First-principles data

Sr2LaPaBi4 [P2/m] by r²SCAN+rVV10 => field gradient Vzz (La) 1.95 ×10²¹ V/m², field gradient's asymmetry (La) 0.34, quadrupole coupling size (La) 9.69 MHz, highest NQR line (La) 2.05 MHz
Ti2IrGa3 [P63/mmc] by DFT (r2SCAN) => states at the Fermi level per eV per atom of its element (Ti 3d) 0.77, states at the Fermi level per eV per atom of its element (Ir 5d) 0.27, states at the Fermi level per eV per atom of its element (Ga 4s) 0.051, states at the Fermi level per eV per atom of its element (Ga 4p) 0.21
ZnIn2GeN4 [I-42m] by DFT (r2SCAN) => shear modulus 72.0 GPa, Young's modulus 187 GPa, Poisson ratio 0.30, density 6.57 g/cm³, hydrostatic bulk modulus 158 GPa, universal anisotropy index 1.0
SrMnTa2N4 [Cmcm] by DFT (r2SCAN) => energy of formation -1.1 eV/atom